First-principles data

Q: What does SOGGA11 give for intermetallic NiCuSn6 [R-3]?
A: The mean density of states in a window of roughly ±0.4 eV centred on E_F is 0.441 states/eV per atom.

Task: estimate the DFT-r2SCAN result for intermetallic Pd5Sn [Cmmm].
Answer: lattice parameter along the a axis 4.063 Å, unit-cell edge length b 11.42 Å, lattice parameter c 4.041 Å, D_calc 11.53 g/cc, nearest-neighbor distance averaged over all atoms 2.773 Å and closest atom–atom distance 2.773 Å

Task: estimate the DFT-HSE06 result for lead substituting for tin in magnesium tin selenide (Mg3SnSe4) [I-42m] (substitution level 1/5) (remark: doubtful: it includes the strain energy of another functional's geometry).
Answer: substitution energy E_sub -0.58 eV

Q: What does DFT-r2SCAN give for the (101) surface plane of titanium germanide (Ti2Ge) [I4/mcm] (3.9 Å thick layer)?
A: The E_surf is 1.91 J/m2.

Task: estimate the DD-RSH-CAM result for selenium substituting for sulfur (site 1 of 3) in Rb2SiS3 [C2/m] (16.7% Se-doped).
Answer: calculated maximum bandgap in the neighbourhood of the Fermi energy 5.022 eV and calculated occupied-unoccupied gap 5.022 eV

Task: estimate the DFT-PBEsol result for a (100) surface slab of IrPTe (~10 Å thick, indexed on the ordered crystal's axes, outermost Te replaced by S).
Answer: nearest-neighbor distance averaged over all atoms 2.302 Å, thickness excluding van der Waals radii 7.494 Å and nearest-neighbour distance from a substitution site to the rest of the slab 2.200 Å

Task: estimate the DFT-HSE06 result for TaNb5Ir2 [P-4m2].
Answer: mean density of states in a window of roughly ±0.4 eV centred on E_F 0.481 states/eV per atom

Task: estimate the DFT-r2SCAN result for the (11-20) surface plane of lanthanum ruthenium silicide (La2RuSi) [R3m] (4.2 Å thick layer).
Answer: nearest-neighbor distance averaged over all atoms 2.583 Å, extent of the slab's atomic coordinates along the surface normal 2.792 Å and closest atom–atom distance 2.439 Å

Q: What does MACE-MPA-0 (machine-learned potential) give for yttrium substituting for lanthanum in intermetallic La2Au4ZnGa3 [C222] (substitution level 1/6)?
A: The substitution energy E_sub is 0.47 eV.

Q: What does HSEsol give for the (001) surface of Y5GeTe4 [I4/m] (9.0 Å film) (remark: doubtful: it includes the strain energy of another functional's geometry)?
A: The E_surf is 0.56 J/m2.

Task: estimate the r²SCAN+rVV10+SOC result for the (100) surface plane of Sn2Pb2SeTe3 [C2/m] (14.5 Å thick layer).
Answer: E_vac − E_VBM 4.95 eV

Task: estimate the DFT-HSE06 result for intermetallic VIrRh2 [P4/mmm].
Answer: mean density of states in a window of roughly ±0.4 eV centred on E_F 0.399 states/eV per atom

Q: What does DFT-r2SCAN give for phosphorus substituting for arsenic in zinc indium tin arsenide (ZnIn2SnAs4) [I-42m] (substitution level 1/16)?
A: The substitution energy E_sub is 0.04 eV.

Task: estimate the HISS result for the (100) surface plane of intermetallic Ti2Bi [I4/mmm] (8.1 Å thick layer) (remark: doubtful: it includes the strain energy of another functional's geometry).
Answer: E_surf 1.40 J/m2

Task: estimate the DFT-PBEsol result for phosphorus substituting for arsenic in Ru2Sr2As2N [C2/m] (substitution level 1/8).
Answer: mean density of states in a window of roughly ±0.4 eV centred on E_F 0.486 states/eV per atom

Task: estimate the DFT-r2SCAN result for the (001) surface plane of intermetallic NbSn [Cmcm] (17.7 Å thick layer).
Answer: nearest-neighbor distance averaged over all atoms 2.777 Å, extent of the slab's atomic coordinates along the surface normal 15.69 Å and closest atom–atom distance 2.657 Å